r²SCAN+U shifted to the HSE06 gap gives MnNpTiO6 [P-31c] a static index of refraction (electronic only) of 2.37, a high-frequency relative permittivity of 5.62, a n(589 nm) of 2.54, a birefringence Δn at long wavelengths of 0.302, a Δn at 589 nm of 0.362 and an Abbe number of 7.4.
r²SCAN+U+rVV10 predicts that tetragonal FeRb₂CsCl₅ [I4/mcm] has a dNN(Fe–Cl) of 2.31 Å, a dNN(Rb–Cl) of 3.23 Å and a dNN(Cs–Cl) of 3.62 Å.
r2SCAN gives orthorhombic Hf₃GeP₂ [Immm] a volume per atom of 18.5 Å³/atom.
r2SCAN gives Pd5AuAs [P4/mmm] a shear modulus of elasticity of 47.7 GPa, a Young's modulus of 131 GPa, a Poisson ratio (ν) of 0.37, a mass per unit volume of 11.9 g cm⁻³, a modulus of hydrostatic compression of 165 GPa and a universal elastic anisotropy (AU) of 0.27.
HSE06 gives tetragonal Ca₄SbPO [I4mm] a calculated band gap of 1.86 eV.
r²SCAN+rVV10 predicts that tetragonal PrBi (praseodymium bismuthide) [P4/mmm] has a mean atoms-in-molecules (AIM) basin volume for Pr of 24.2 Å³ and a mean atoms-in-molecules (AIM) basin volume for Bi of 37.7 Å³.
r2SCAN predicts that monoclinic Al₃ZnIr₂Ca₂ [Cm] has an interband imaginary permittivity ε″ at 0.5 eV of 63, an interband imaginary permittivity ε″ at 0.75 eV of 39, an interband imaginary permittivity ε″ at 1 eV of 26, an interband imaginary permittivity ε″ at 1.25 eV of 21, an interband imaginary permittivity ε″ at 1.5 eV of 19 and an interband imaginary permittivity ε″ at 2 eV of 13.
r²SCAN+rVV10 predicts that trigonal Pb₂BrCl₃ [P3m1] has a volume per atom of 31.6 Å³/atom.